With rev-vdW-DF2, we obtain for cobalt copper silicide (Co4Cu7Si) [P-43m, #215] an average DOS within approximately ±0.4 eV of the Fermi level of 1.149 states/eV per atom, a spin polarization near E_F of -53.47 % and a maximum site-projected spin moment of 0.932 Bohr magnetons.

With LAK, we obtain for BiAsFeAlO6 [R3, #146] a magnetization M of 0.50 μB/atom.

Calculations on a neutral As vacancy (V_As) (site 2 of 5) in In6PAs5 [P1, #1] (24-atom host supercell) with DFT (LDA) (remark: doubtful: the moment doesn't fit the electron count, so bands are partly filled on this k-mesh) yield a total magnetization of the cell of 0.552 Bohr magnetons and a maximum site-projected spin moment of 0.121 Bohr magnetons.

With vdW-DF, we obtain for the C49 HfSi2(001) surface [Cmcm, #63] (5.5 Å thick film) an E_vac − E_F of 4.16 eV. As measured, HfSi2 (Cmcm) has a work function of 4.51 eV (298 K).

With PW91, we obtain for NbMoWS6 [P1] (remark: doubtful) an average DOS within approximately ±0.4 eV of the Fermi level of 0.323 states/eV per atom.

With DFT (r2SCAN), we obtain for a neutral Sn vacancy (V_Sn) in ordered Sn0.2Si0.8C [R3m, #160] (40-atom host supercell) (remark: doubtful: the moment doesn't fit the electron count, so bands are partly filled on this k-mesh) a total magnetization of the cell of 1.125 Bohr magnetons and a maximum site-projected spin moment of 0.383 Bohr magnetons.

Calculations on a Cd atom occupying a Bi lattice site (Cd_Bi) (site 2 of 2) in bismuth iron aluminum oxide (Bi2FeAlO6) [R3, #146] (1-in-6 replacement) with DFT-PBE yield a substitution energy of 1.11 eV.

With DFT (r2SCAN), we obtain for ordered Sc2In0.5Ga0.5 [P-6m2, #187] a theoretical electronic band gap of 0.00 eV.